DFT results

[BLYP] VTaO4 (Cmmm) (remark: doubtful: it includes the strain energy of another functional's geometry): energy relative to the Cmc21 structure = -130.0 meV/atom
[rev-vdW-DF2] alpha-SnO (P4/nmm): energy relative to the Cmc21 structure = -118.7 meV/atom
[SevenNet-l3i5 (machine-learned potential)] As1 Ni1 (P63/mmc), initial structure: wurtzite (remark: doubtful): energy relative to the Cmc21 structure = 230.5 meV/atom